DFT results

r2SCAN gives monoclinic LaY2Ni4Al2 (C2/m, no. 12) a r.m.s. band velocity at the Fermi level of 0.31 ×10⁶ m/s, an electron–phonon coupling-weighted log-average phonon energy ħω_log of 14 meV, an Allen–Dynes root-mean-square phonon frequency ω_2 of 18 meV, an electron-phonon coupling constant λ times mean square phonon energy of 130 meV², a phonon energy ħω where cumulative λ(ω) reaches λ/2 of 15 meV and a high-energy cut-off of the phonon spectrum of 43 meV.
r2SCAN predicts that TiW3 (Immm) has a r.m.s. band velocity at the Fermi level of 0.52 ×10⁶ m/s, an electron–phonon coupling-weighted log-average phonon energy ħω_log of 19 meV, an Allen–Dynes root-mean-square phonon frequency ω_2 of 23 meV, an electron-phonon coupling constant λ times mean square phonon energy of 200 meV², a phonon energy ħω where cumulative λ(ω) reaches λ/2 of 20 meV and a high-energy cut-off of the phonon spectrum of 38 meV.
r2SCAN predicts that orthorhombic YNiGe3 (Cmmm, no. 65) has a r.m.s. band velocity at the Fermi level of 0.70 ×10⁶ m/s, an electron–phonon coupling-weighted log-average phonon energy ħω_log of 13 meV, an Allen–Dynes root-mean-square phonon frequency ω_2 of 16 meV, an electron-phonon coupling constant λ times mean square phonon energy of 110 meV², a phonon energy ħω where cumulative λ(ω) reaches λ/2 of 12 meV and a high-energy cut-off of the phonon spectrum of 39 meV.
r2SCAN predicts that tetragonal Y2RuAl4Ge2 (I4/mmm, no. 139) has a r.m.s. band velocity at the Fermi level of 0.48 ×10⁶ m/s, an electron–phonon coupling-weighted log-average phonon energy ħω_log of 20 meV, an Allen–Dynes root-mean-square phonon frequency ω_2 of 24 meV, an electron-phonon coupling constant λ times mean square phonon energy of 230 meV², a phonon energy ħω where cumulative λ(ω) reaches λ/2 of 21 meV and a high-energy cut-off of the phonon spectrum of 52 meV.
r2SCAN gives β′-AgZn (Pm-3m) a r.m.s. band velocity at the Fermi level of 1.54 ×10⁶ m/s, an electron–phonon coupling-weighted log-average phonon energy ħω_log of 9.1 meV, an Allen–Dynes root-mean-square phonon frequency ω_2 of 12 meV, an electron-phonon coupling constant λ times mean square phonon energy of 58 meV², a phonon energy ħω where cumulative λ(ω) reaches λ/2 of 8.9 meV and a high-energy cut-off of the phonon spectrum of 23 meV.
r2SCAN predicts that cubic Zr6Pd7Al16 (Fm-3m, no. 225) has a r.m.s. band velocity at the Fermi level of 0.45 ×10⁶ m/s, a DOS at E_F summed over both spin channels of 0.23 per eV per atom, an EPC constant λ of 0.33, a transport electron-phonon coupling constant of 0.31, a λ_tr-weighted median phonon energy of 13 meV and a phonon energy at which the cumulative resistivity at 77 K reaches 50% of its total of 9.5 meV.
r2SCAN predicts that cubic Y4Ga6Al7 (Im-3m, no. 229) has a r.m.s. band velocity at the Fermi level of 0.63 ×10⁶ m/s, an electron–phonon coupling-weighted log-average phonon energy ħω_log of 16 meV, an Allen–Dynes root-mean-square phonon frequency ω_2 of 21 meV, an electron-phonon coupling constant λ times mean square phonon energy of 190 meV², a phonon energy ħω where cumulative λ(ω) reaches λ/2 of 17 meV and a high-energy cut-off of the phonon spectrum of 36 meV.
r2SCAN predicts that Mg2Ga (P-62c) has a r.m.s. band velocity at the Fermi level of 0.67 ×10⁶ m/s, an electron–phonon coupling-weighted log-average phonon energy ħω_log of 11 meV, an Allen–Dynes root-mean-square phonon frequency ω_2 of 17 meV, an electron-phonon coupling constant λ times mean square phonon energy of 140 meV², a phonon energy ħω where cumulative λ(ω) reaches λ/2 of 12 meV and a high-energy cut-off of the phonon spectrum of 35 meV.